DFT results

AlB2-type ScB2 [P6/mmm], (10-11) surface, 4.3 Å film by vdW-DF3-opt2 (remark: doubtful: it includes the strain energy of another functional's geometry) -> surface energy per unit area 2.7 J/m²